Simulation summary

DFT-r2SCAN run on dititanium nitride (Ti2N) [#136], Sc_Ti defect finished: atomic magnetic moment of scandium = 0 μB, relaxation volume ΔV_rel = 4.2 Å3, closest Sc-N contact = 2.13 Å